Simulation summary

Within ωB97X-D3(BJ), the reactant-side complex (gas-phase protolysis, MoCl4 + CH3SH → Mo(CH3S)Cl3 + HCl) (triplet state) is found to have a d(H–Cl) for the bond formed by the reaction of 3.15 Å and a Mayer bond order for the hydrogen–chlorine bond established in the course of the reaction of 0.00.
the MoCl4 + H2O2 → Mo(OOH)Cl3 + HCl TS (protolysis, gas phase) (triplet pathway) was studied in ωB97X-D3(BJ), where its length of the forming H–Cl bond equals 1.49 Å and its H–Cl Mayer bond order (forming bond) equals 0.58.
Within ωB97X-D3(BJ), the WOCl4 + CH3SH → WO(CH3S)Cl3 + HCl TS (protolysis, gas phase) (on the singlet surface) is found to have a length of the forming H–Cl bond of 1.53 Å and a H–Cl Mayer bond order (forming bond) of 0.49.
Within ωB97X-D3(BJ), the vapor-phase conversion of PtCl2(CO)2 to Pt(CH3C(O)O)Cl(CO)2 by protonolysis with CH3C(O)OH (byproduct HCl) is found to have a length of the newly formed H–Cl bond in the second product of 1.28 Å and a Mayer's bond order for the new hydrogen-chlorine bond in the second-listed product of 0.99.
Within ωB97X-D3(BJ), the vapor-phase conversion of MoCl5 to Mo(CH3C(O)O)Cl4 by protonolysis with CH3C(O)OH (byproduct HCl) is found to have a length of the newly formed H–Cl bond in the second product of 1.28 Å and a Mayer's bond order for the new hydrogen-chlorine bond in the second-listed product of 0.99.
the RC for the gas-phase protolysis CoCl2 + HN(CH3)2 → Co(N(CH3)2)Cl + HCl (spin-3/2 state) was studied in ωB97X-D3(BJ), where its d(H–Cl) for the bond formed by the reaction equals 3.04 Å and its Mayer bond order for the hydrogen–chlorine bond established in the course of the reaction equals 0.00.
the CoCl2 + SiH2Cl2 → Co(SiHCl2)Cl + HCl silylation transition state in the gas phase (multiplicity 4) was studied in ωB97X-D3(BJ), where its length of the forming H–Cl bond equals 1.29 Å and its H–Cl Mayer bond order (forming bond) equals 0.95.
the reactant complex of the gas-phase protolysis MoH3Cl + H2 → MoH4 + HCl (triplet) was studied in ωB97X-D3(BJ), where its d(H–Cl) for the bond formed by the reaction equals 4.16 Å and its Mayer bond order for the hydrogen–chlorine bond established in the course of the reaction equals 0.00.
Within ωB97X-D3(BJ), the reactant-side complex (gas-phase protolysis, ScCl3 + HBr → ScBrCl2 + HCl) (singlet state) is found to have a d(H–Cl) for the bond formed by the reaction of 2.91 Å and a Mayer bond order for the hydrogen–chlorine bond established in the course of the reaction of 0.00.
the reactant complex of the gas-phase protolysis Nb(NH2)3Cl2 + NH3 → Nb(NH2)4Cl + HCl (singlet) was studied in ωB97X-D3(BJ), where its d(H–Cl) for the bond formed by the reaction equals 2.64 Å and its Mayer bond order for the hydrogen–chlorine bond established in the course of the reaction equals 0.00.